- Al₂O₃ (R3m), V_Al⁰ (5-fold site), 35-atom cell, O-rich growth conditions: SevenNet-0 (machine-learned potential) defect formation energy 3.33 eV
- ZrAl3-type TlPd₃, Tl_Pd⁰ (site 3 of 3), 32-atom cell, Pd-rich growth conditions: DFT-PBEsol defect formation energy 1.34 eV
- cubic SrTiO3 (Pm-3m), neutral Ti-on-Sr antisite, 40-atom cell, from the pure elements: SevenNet-0 (machine-learned potential) defect formation energy 4.55 eV
- GeSi3O8 (Immm), neutral O vacancy (site 2 of 3), 36-atom cell, from the pure elements: MACE-MPA-0 (machine-learned potential) defect formation energy 6.83 eV
- ordered Sc₀.₅In₀.₅N (R-3m), Sc_In⁰, supercell size: 28 atoms, reference: pure elements: DFT-PBE defect formation energy -4.40 eV
- PtTe (R-3m), Nᵢ⁰, 28-atom cell, Te-rich growth conditions: vdW-DF-cx (remark: doubtful: it includes the strain energy of another functional's geometry) defect formation energy 2.78 eV
- ScGa2Al3N6 (C2/m), neutral Ga vacancy, 36-atom cell, from the pure elements: r²SCAN+SOC (remark: doubtful: it includes the strain energy of another functional's geometry) defect formation energy 5.30 eV
- ZnGeP₂ (P-4m2), Liᵢ⁰, supercell size: 32 atoms, reference: pure elements: PET-OMAD-S (machine-learned potential) defect formation energy -0.56 eV
- Lu₂O₃ (Ia-3), V_Lu⁰ (site 2 of 2), 40-atom cell, O-rich growth conditions: DFT-r2SCAN defect formation energy 4.51 eV
- IrAl (R-3m), Al_Ir⁰, 32-atom cell, Al-rich growth conditions: DFT (LDA) defect formation energy -0.42 eV
- ordered LiCl₀.₅Br₀.₅ (P4/mmm), Hᵢ⁰, supercell size: 32 atoms, reference: pure elements: PBE+D3(BJ) (remark: doubtful: it includes the strain energy of another functional's geometry) defect formation energy 2.44 eV
- Sc₂GaLaO₆ (R3), Hᵢ⁰, supercell size: 40 atoms, reference: pure elements: SevenNet-l3i5+D3(BJ) (machine-learned potential) defect formation energy 1.02 eV
- TcReAg₂O₈ (I-4), V_Ag⁰ (site 1 of 2), supercell size: 24 atoms, reference: pure elements: DFT-PBE defect formation energy 1.29 eV
- MoTiSe2Te2 (P3m1), neutral Te-on-Se antisite (next to 3 Mo), 24-atom cell, from the pure elements: PET-OMat-S (machine-learned potential) (remark: doubtful: it includes the strain energy of another functional's geometry) defect formation energy 0.49 eV
- Ta₂AgLiO₆ (R3), V_Ag⁰, supercell size: 40 atoms, reference: pure elements: PET-OMat-S (machine-learned potential) defect formation energy -0.17 eV
- HfTiCN (R-3m), Cᵢ⁰, supercell size: 32 atoms, reference: pure elements: PET-OMAD-S (machine-learned potential) defect formation energy 4.63 eV
- BiSbSeTe2 (Cm), neutral Sb vacancy (next to 3 Se and 3 Te), 30-atom cell, from the pure elements: PBE+D3(BJ) defect formation energy 1.91 eV
- α-AlF3 (R-3c), neutral F interstitial, 32-atom cell, Al-rich: PBEsol+D3(BJ) (remark: doubtful: it includes the strain energy of another functional's geometry) defect formation energy 6.03 eV
- phoenicochroite (Pb₂CrO₅), Cr_Pb⁰ (5-fold site), supercell size: 32 atoms, reference: pure elements: r²SCAN+rVV10 (remark: doubtful: it includes the strain energy of another functional's geometry) defect formation energy -0.73 eV
- SnTe (R-3m), neutral Te-on-Sn antisite, under +0.75% of biaxial strain in the (0001) plane, 32-atom cell, Te-rich: DFT (LDA) defect formation energy 0.57 eV
- ordered Cd₀.₂₅Mg₀.₇₅O (Pm), V_O⁰ (site 3 of 4), supercell size: 32 atoms, reference: pure elements: MACE-MPA-0 (machine-learned potential) defect formation energy 4.98 eV
- Zr₄C₃N (Pm-3m), V_C⁰, supercell size: 32 atoms, reference: pure elements: DFT-PBEsol defect formation energy 1.21 eV
- NiAs-type RhTe, Nᵢ⁰, 32-atom cell, Rh-rich growth conditions: PET-MAD-S 1.6 (machine-learned potential) defect formation energy 2.63 eV
- orthorhombic SiS2 (Ibam), neutral S vacancy, 36-atom cell, S-rich: DFT (LDA) (remark: doubtful: it includes the strain energy of another functional's geometry) defect formation energy 2.50 eV
- AlBNAs (Cm), Hᵢ⁰, biaxial ε∥ = -1.5%, (10-10) plane in the ordered lattice's basis, cell size 36 atoms, μi at pure-element values: DFT-PBE (remark: doubtful: it includes the strain energy of another functional's geometry) defect formation energy 0.90 eV
- WHfN₂ (P3), V_W⁰ (site 3 of 3), supercell size: 36 atoms, reference: pure elements: DFT-r2SCAN (remark: doubtful: it includes the strain energy of another functional's geometry) defect formation energy 1.56 eV
- ordered In₀.₅Ga₀.₅S₀.₇₅Se₀.₂₅ (P3m1), V_Ga⁰ (site 1 of 2), biaxially strained by +1.5% in the (0001) plane, supercell of 32 atoms, pure-element chemical potentials: vdW-DF-cx (remark: doubtful: it includes the strain energy of another functional's geometry) defect formation energy 2.83 eV
- hexagonal diamond Si (P63/mmc), neutral Si interstitial, 36-atom cell, from the pure elements: DFT-PBE (remark: doubtful: it includes the strain energy of another functional's geometry) defect formation energy 3.33 eV
- alpha-GeTe (R3m), neutral Ge-on-Te antisite, under +1% of biaxial strain in the (0001) plane, 32-atom cell, Te-rich: DFT-PBE (remark: doubtful: it includes the strain energy of another functional's geometry) defect formation energy 1.49 eV
- In (R-3m), neutral In vacancy, 27-atom cell, from the pure elements: DFT-r2SCAN defect formation energy 0.03 eV [lab value: In (I4/mmm): vacancy formation energy = 0.54 eV (positron annihilation angular correlation)]
- YRbS₂ (R-3m), V_Rb⁰, supercell size: 28 atoms, reference: pure elements: DFT-r2SCAN (remark: doubtful: it includes the strain energy of another functional's geometry) defect formation energy 3.62 eV
- C49 ZrSi₂, V_Zr⁰, 30-atom cell, Si-rich growth conditions: DFT-r2SCAN defect formation energy 2.05 eV